Within HSE06, Ga3InP3As [Pm, monoclinic] is found to have a compression modulus of 74 GPa.
An Y dopant on a Ti site (Y(Ti)) in Cu3Au-type Ir3Ti (1 in 8) was studied in HSE06 (remark: doubtful: it includes the strain energy of another functional's geometry), where its substitution energy equals 1.75 eV.
Within r²SCAN, the (001) surface of InHBr [C2/m] (8.9 Å film) is found to have an EA of 2.60 eV.
Within PBEsol, W8Ta3Zr [P3m1, trigonal] is found to have an enthalpy of formation of 0.05 eV atom⁻¹.
MoSeTe [Pnnm, orthorhombic] was studied in PET-MAD-S 1.6+D3(BJ) (machine-learned potential), where its min. optical phonon freq. at Γ (imag. as negative) equals 20.73 1/cm.
Within r²SCAN+SOC, a neutral missing Sr atom (v(Sr)) in Pt2MgSrSi2 [P-3m1, trigonal] (54-atom cell, from the pure elements) (remark: doubtful: it includes the strain energy of another functional's geometry) is found to have an E_f of 3.98 eV.
Within PBEsol, Sc2ZrIn [I4/mmm] (remark: without LO-TO splitting) is found to have a highest Γ-point phonon frequency of 236 1/cm.
the PdRb2I6 (111) surface [Fm-3m, cubic] (6.4 Å film) was studied in rev-vdW-DF2, where its IP equals 5.47 eV.
MoCs2OF5 [I4mm, tetragonal] was studied in SevenNet-l3i5+D3(BJ) (machine-learned potential), where its min. optical phonon freq. at Γ (imag. as negative) equals 36.82 1/cm.
A neutral missing Mg atom (v(Mg)) in FeMgLiO3 [C2, monoclinic] (36-atom cell, from the pure elements) was studied in r²SCAN+rVV10, where its E_f equals 6.10 eV.
Within LDA, a Bi dopant on a Sc site (Bi(Sc)) (14-fold site) in Sc3GeN [Cmcm, orthorhombic] (1 in 18) (remark: doubtful: it includes the strain energy of another functional's geometry) is found to have a substitution energy of 3.04 eV.
Neutral Mo on the As site (Mo(As)) in Mo2AsP [P-6m2, hexagonal] (36-atom cell) was studied in LDA, where its mean density of states in a window of roughly ±0.4 eV centred on EF equals 0.480 states/eV per atom.
Within r²SCAN, the Y3MgN (10-10) surface [R-3c, rhombohedral] (5.9 Å film) is found to have a work function φ of 2.95 eV.
A (10-10) slab of SnSc2MgO6 (about 9 Å thick (on the ordered crystal's own axes), with Al for the outermost Sc) was studied in HISS, where its calculated bandgap equals 2.66 eV.
Within LDA, CaPb3O2Po2 [Imma] (remark: doubtful: it includes the strain energy of another functional's geometry) is found to have an enthalpy of formation of -1.05 eV atom⁻¹.
Co2CaB2N [I4/mmm, tetragonal] was studied in HSE06, where its mean density of states in a window of roughly ±0.2 eV centred on EF equals 0.217 states/eV per atom, its DOS spin polarization near EF equals -19.38 % and its largest on-site spin moment equals 1.134 μ_B.
Within PET-OMat-S (machine-learned potential), the GaCu2AsSe4 (100) surface [I-42m, tetragonal] (11.4 Å film) is found to have a surface energy γ of 0.49 J m⁻².
Within r²SCAN+D3(BJ), a 2D sheet of WNbS3Se [P2_1/m, monoclinic] (2 layers) is found to have a calculated bandgap of 0.00 eV.
Within r²SCAN, Al substituting for Si (next to 1 C) in Ge3SiC [Cm] (16.7% Al) is found to have a mean density of states in a window of roughly ±0.4 eV centred on EF of 0.074 states/eV per atom.
Within HSE06, a Si dopant on an In site (Si(In)) in In3Mg4 [P6_3/m, hexagonal] (5.56% Si) is found to have a mean density of states in a window of roughly ±0.4 eV centred on EF of 0.361 states/eV per atom.
Within HSE06, the AlGa2Mn3 (100) surface [Cmmm, orthorhombic] (5.7 Å film) is found to have a mean density of states in a window of roughly ±0.2 eV centred on EF of 0.288 states/eV per atom, a DOS spin polarization near EF of -4.15 % and a largest on-site spin moment of 4.181 μ_B.
the CrZr2N3 (010) surface [Immm, orthorhombic] (6.7 Å film) was studied in PBEsol, where its surface energy γ equals 1.39 J m⁻².
Within PBEsol, a Co dopant on an Ir site (Co(Ir)) in BiIrTi6 [Pm-3, cubic] (1 in 4) is found to have a mean density of states in a window of roughly ±0.4 eV centred on EF of 1.182 states/eV per atom.
the Ti4C3Bi (11-20) surface [R-3m, rhombohedral] (4.7 Å film) was studied in LDA, where its mean density of states in a window of roughly ±0.2 eV centred on EF equals 0.618 states/eV per atom.
Neutral Pd on the Zn site (Pd(Zn)) in Zn2Pd8P [P4/mmm, tetragonal] (44-atom cell) was studied in HSE12, where its mean density of states in a window of roughly ±0.4 eV centred on EF equals 0.316 states/eV per atom.
A B dopant on a Be site (B(Be)) in BeCN2 [I-42d, tetragonal] (1 in 12) was studied in HSE06 (remark: doubtful: it includes the strain energy of another functional's geometry), where its substitution energy equals 4.12 eV.
NbTi4ZrN6 [P3m1, trigonal] was studied in r²SCAN+D3(BJ)-ATM, where its mean density of states in a window of roughly ±0.4 eV centred on EF equals 0.400 states/eV per atom.
Within HSE06, the Al3Fe4Ta (110) surface [P4/mmm, tetragonal] (4.1 Å film) is found to have a mean density of states in a window of roughly ±0.2 eV centred on EF of 0.299 states/eV per atom and a largest on-site spin moment of 3.040 μ_B.
Within LDA, an O dopant on a N site (O(N)) (next to 2 Ga and 2 In) in AlGaIn2N4 [Amm2, orthorhombic] (4.17% O) is found to have a calculated largest energy gap near the Fermi level of 0.610 eV and a calculated E_LUMO − E_HOMO of 0.000 eV.
Eu substituting for K in KTlCl2 [R3m] (1 in 7) was studied in LC-ωPBE (remark: doubtful), where its calculated largest energy gap near the Fermi level equals 5.373 eV and its calculated E_LUMO − E_HOMO equals 5.373 eV.
Within r²SCAN, K substituting for Ti in antiferrodistortive SrTiO3 (1 in 8) is found to have a substitution energy of 14.17 eV.
Within HSE12, the Sr2SbBr (11-20) surface [R-3m, rhombohedral] (11.9 Å film) is found to have a calculated bandgap of 1.42 eV.